r²SCAN on HSE06 geometries gives the B_Si–B_C pair in 3C-SiC (3C polytype, charge +1, spin 1/2, about Cs symmetry, nucleus: C with 4 Si at 1.88 to 1.89 Å, 6.16 Å from the atom with the most spin, mean of 2 alike) (remark: probably depends on the cell's size; in a test radical the isotropic part was over 25% off the all-electron value) a carbon-13 contact hyperfine coupling of 4.13 MHz and a ¹³C anisotropic hyperfine parameter b (A∥ = a + 2b) of 2.48 MHz.
DD-PBE0 on HSE06 geometries predicts that the point defect Ni_C in diamond (C) (charge -2, spin 1, about C3v symmetry, nucleus: C with 4 C at 1.48 to 1.56 Å, 2.51 Å from the atom with the most spin, mean of 3 alike) has a carbon-13 contact hyperfine coupling of 6.73 MHz, a ¹³C anisotropic hyperfine parameter b (A∥ = a + 2b) of 1.10 MHz and a Voronoi atomic spin population ρ of 0.013 electrons.